Computed values

formula; symmetry; case; theory; remark; binding energy (positive if they attract) [eV]
Cu; Fm-3m; W_Cu–P_Cu defect pair, 108-site supercell, 3.62 Å apart, on lattice sites 3.57 Å apart, sharing 4 host neighbours; PBEsol on rescaled r2SCAN geometries; the same calculation in r2SCAN missed its lab check on indium's pairs in Cu and Ag; -0.132